Within rev-vdW-DF2, the reaction Mo(CH2CHCH2)Cp(CO)2* → Mo(CH2CHCH)Cp(CO)2* + H* on Mo(110) precovered with 4.6 O per nm² (1.75 nm² cell) (remark: this method missed its lab check on clean surfaces' barriers; any barrier to entering the layer is left out) is found to have an apparent activation barrier, referenced to the gas-phase reactant of -4.30 eV. A freestanding (110) thin film (t = 0.85 nm) of cubic AuAl$_2$ (space group Fm$\bar{3}$m) (4 atomic layers, 300 K, current along [1-10], by projection on atomic spheres) was studied in r2SCAN, where its proportion of the total ballistic conductance G$_{bal}$ on the Al and Au atoms of plane 1 from the top equals 27.6 % and its proportion of the total ballistic conductance G$_{bal}$ on the Al and Au atoms of plane 2 from the top equals 22.4 %. An Al–Al defect pair (Al$_{\mathrm{Y}}$–Al$_{\mathrm{Y}}$) in bixbyite Y$_2$O$_3$ (charge +1, spin 1/2, on the Y site with 6 O at a mean 2.28 Å and the Y site with 6 O at a mean 2.28 Å, about C1 symmetry, nucleus: Y with 6 O at 2.22 to 2.38 Å, 4.68 Å from the atom with the most spin) was studied in DD-PBE0 on HSE06 geometries (remark: a lower, rearranged state exists), where its site spin magnetisation (Voronoi-cell integration) equals 0.003 electrons. HfO$_2$:S in the polar Pca21 orthorhombic phase, 3.12% anion-site substitution (stress-free, Hf32O62S2 cell, uniform polarization reversal with oxygen crossing the cation planes, through Pbcm) was studied in r2SCAN+rVV10, where its average anion displacement relative to the cations equals 0.622 Å and its effective charge per anion over the polarisation reversal path equals -2.06 e.